DFT results

According to PET-OMat-S (machine-learned potential), Sc2NbZn in P4/mmm has a wavenumber of the lowest-lying optical phonon at the Brillouin zone centre (negative if imaginary) of 119.8 cm^-1.
According to HSE, MnCoTe in F4̄3m ([111] axis strained uniaxially by +1.5%) has a density of states within about 0.2 eV of the Fermi energy of 0.332 states/eV per atom, a spin polarization ratio near the Fermi energy of 94.83 % and a maximum spin magnetic moment on a single atom of 4.200 μB.
At the GGA-PBEsol level, ordered Mg₁.₇₅Zn₀.₂₅Si in P4̄3m shows a wavenumber of the lowest-lying optical phonon at the Brillouin zone centre (negative if imaginary) of 100.7 cm^-1.
According to r²SCAN, BaCaCdTe3 in Cmcm has an electron effective mass of 0.42 m₀.
According to HSE, Zn3Ag in P-6m2 has a cell volume per atom of 15.6 Å^3/atom.
At the SevenNet-0 (machine-learned potential) level, TaRh₄Al₅ in P4/mmm shows a heat of formation of -0.97 eV per atom.
According to r²SCAN, KAlSeS in C2 has a mass density of 2.294 g/cm^3, an average nearest-neighbour interatomic distance of 2.541 Å, an a of 12.40 Å, a unit-cell parameter b of 7.049 Å, a c-axis length of 5.928 Å and a β (conventional cell) of 98.43 °.
According to PET-MAD-S 1.6 (machine-learned potential), Cu₂GeSTeSe in P2₁ has a Hill shear modulus of 23.94 GPa, an aggregate Young's modulus Y (VRH) of 63.73 GPa, a Poisson's ratio (Voigt–Reuss–Hill average) of 0.331, a longitudinal sound velocity v_l (polycrystalline) of 4.155 km s⁻¹, a v_t (polycrystal) of 2.088 km s⁻¹ and a θ_D from elastic constants of 248.4 K.
According to SevenNet-0 (machine-learned potential), Hf₂CuPdAl₂ in C2/m has a cell volume per atom of 16.6 Å^3/atom.
According to PET-OMAD-S (machine-learned potential), Tl₂ZrCl₄IBr in Cm has a bulk modulus B_0 of 11 GPa.
At the r²SCAN level, Ga₇AsSb₆ in R3m (constrained to the In₇AsSb₆ lattice) shows an average nearest-neighbour interatomic distance of 2.784 Å and a ⟨d⟩ from the Ga site to its 4 NNs of 2.813 Å.
According to r²SCAN+rVV10, HfMoSe₃Te in P3m1 (remark: without LO-TO splitting) has a highest phonon wavenumber at q = 0 (without LO–TO splitting) of 329 cm^-1.
At the GGA-PBEsol level, MgIn₃O in Pm3̄m shows a density of states within about 0.2 eV of the Fermi energy of 0.437 states/eV per atom, a single-crystal elastic constant C11 of 42.62 GPa, a single-crystal elastic constant C12 of 55.89 GPa and a single-crystal elastic constant C44 of -6.29 GPa.
At the r²SCAN level, Be₂CdZn₂Se₅ in R3m (remark: without LO-TO splitting) shows a highest phonon wavenumber at q = 0 (without LO–TO splitting) of 546 cm^-1.
According to r²SCANh, CaGa2S3Se in P1 has a cell volume per atom of 24.3 Å^3/atom.
At the r²SCAN level, barium aluminum tantalate (Ba₂AlTaO₆) in Fm3̄m shows an electron effective mass of 0.92 m₀.